Simulation summary

At the PBEsol level, HfTi2W3N6 (P3m1, No. 156) shows a volume of 10.0 Å³/atom.
According to PBE, Pt6TiSi2 (P-6) has a density of states within about 0.2 eV of the Fermi level of 0.225 states/eV per atom.
According to PBEsol, Cs2BiSbTe4 (C2/m, No. 12) has an elastic Debye temperature of 156.4 K.
According to revTPSS, In2GaPSb2 (I-4m2, No. 119) (uniaxial strain ∥ [001]: +1%) has an energy relative to the unstrained cell of 0.316 meV/atom and a uniaxial stress, positive in tension of 0.482 GPa.